Hf<sub>2</sub>CS MAX phase was studied in r2SCAN, where its min. optical phonon freq. (Γ point) equals 76 cm-1 and its ω<sub>max</sub>(Γ) without LO-TO splitting equals 600 cm-1.